1. HfO2 (space group Pca2_1), Al-on-Hf substitution paired with a vacant O site, lowest-energy structure taken separately for each charge: DFT (r2SCAN) (remark: the supercell may bias an open shell's anisotropy; not checked against measurements) slope of the defect formation energy versus biaxial strain in the (001) plane (tensile positive) for charge state 0 75 meV/%, dE_f/dε (uniaxial stress ∥ [100], tensile ε > 0, q = 0) 6 meV/%
2. wurtzite-type GaN doped with magnesium on 4.17% of the cation sites and oxygen on 4.17% of the anion sites, fully relaxed, single Ga46Mg2N46O2 SQS: hybrid DFT (HSE06) (remark: not checked against measurements) stiffened longitudinal acoustic velocity along c 8.08 km s⁻¹
3. dual cation-doped m-HfO2 (P21/c) with Al on 6.25% and Ce on 3.12% of cation sites and charge-compensating vacancies on 1.56% of O sites, fully relaxed, single Hf29Al2CeO63 SQS: DFT (r2SCAN) (remark: not checked against measurements) relative energy (polar Pca2_1 phase = 0) -47.4 meV per formula unit
4. AlH(CH3)2Cl* → Al(CH3)2Cl* + H* on Al/Co-terminated CoAl(110): harmonic transition-state theory on rev-vdW-DF2 (remark: this method missed its lab check on barriers; the barrier may be too low, as DFT didn't follow the whole path) log10 k_f(200 °C) in s⁻¹ 8.6, log10 k_f(300 °C) in s⁻¹ 9.2, log10 k_f(400 °C) in s⁻¹ 9.7, log10 k_b (s⁻¹ per site, unit coverages) at 300 °C 5.9
5. elementary step WOCl4* + B* → WOCl3* + BCl* on W(110): RPBE//rev-vdW-DF2 (remark: the barrier may be far too high, as the path may not begin at the reactant's lowest pose) energy barrier measured from the isolated adsorbed reactants 0.67 eV
6. Ni2Al3 (space group P-3m1), atomic site-swapping disorder, long-range atomic order 0.75, ordered limit 1, random limit 0: DFT-PBEsol RMS atomic displacement from lattice sites 0.30 angstrom, largest principal strain against the perfect crystal at equal volume (in any cell, uncertain by up to 2 points) 0.5 %
7. ZnO, Au-on-Zn substitution, charge 0, spin 1/2, about Cs symmetry, nucleus: Zn with 4 O at 1.95 to 2.02 Å, 2.97 Å from the atom with the most spin, mean of 2 alike: PBEsol on HSE06 geometries (remark: the isotropic part lacks core polarization) ⁶⁷Zn Fermi contact parameter a -3.87 MHz, axial component (A∥ − A_iso)/2 of the ⁶⁷Zn hyperfine tensor -0.72 MHz
8. wz-Zn0.67Mg0.33O with Sn and compensating vacancies on 4.17% and 4.17% of the cation lattice sites, respectively, fully relaxed, single Zn28Mg16Sn2O48 SQS: DFT (LDA) (remark: the same calculation in r2SCAN+rVV10 missed its lab check) high-frequency dielectric constant perpendicular to the c axis 4.00, optical dielectric constant along the c-axis 4.12